DFT results

Calculations on the (100) face of DyPaO<sub>4</sub> (No. 123) with DFT-r2SCAN yield a surface energy per unit area of 1.17 J m-2.

Calculations on Bi15Mg32CrO72 (P3) with DFT-r2SCAN (remark: the magnetic order is undecided) yield a largest site-resolved magnetic moment of 0.95 μB and a μ_0M_s of 0.01 T.

With r²SCAN+rVV10, we obtain for the (310) face of Tl<sub>2</sub>CdSiTe<sub>4</sub> (No. 121) a surface energy per unit area of 0.37 J m-2.

Calculations on BaAgSF (No. 129) with HSEsol yield a formation energy of -2.22 eV/atom.

Calculations on the (010) face of Ag<sub>8</sub>Hg<sub>4</sub>Sn<sub>3</sub>MoSe<sub>16</sub> (No. 8) with r²SCAN+rVV10 yield a surface energy per unit area of 0.40 J m-2.

With DFT-r2SCAN, we obtain for NiGaSn (No. 64) a crystal density of 8.12 g/cm3, an E<sub>hull</sub> (compound itself excluded from the hull) of 132 meV/atom, an E<sub>coh</sub> of 3.74 eV/atom and a DOS(E<sub>F</sub>) of 0.31 per eV per atom.

Calculations on CsAlSe2 (C2/c) with the study of doping limits (r²SCAN+rVV10, against HSE06's band edges) yield an E<sub>C</sub> − E<sub>F</sub> at the n-type doping limit of 0.33 eV and a lowest Fermi level attainable by p-type doping, referenced to the VBM of -0.53 eV.

Calculations on the Be<sub>i</sub> defect in 10H-SiC (No. 156) with r²SCAN, against HSE06's band edges yield a donor level below the CBM of 0.11 eV and a deepest defect energy level (above the VBM or below the CBM, whichever is closer) of 0.41 eV.

With DFT-r2SCAN, we obtain for the (114) face of ScNbNi<sub>2</sub>Sn<sub>2</sub> (No. 122) (non-spin-polarized) (remark: may be polar) a surface energy per unit area of 2.10 J m-2.

With DFT-HSE06, we obtain for SiPN<sub>3</sub> (No. 9) an average volume per atom of 11.2 A^3/atom.

Calculations on Sc<sub>8</sub>NiCu<sub>2</sub> (No. 12) with DFT-r2SCAN yield a formation energy of -0.19 eV/atom.

Calculations on the (100) face of RhBe<sub>16</sub>Sn<sub>15</sub>As<sub>32</sub> (No. 3) with DFT-r2SCAN (remark: may be polar) yield a surface energy per unit area of 0.99 J m-2.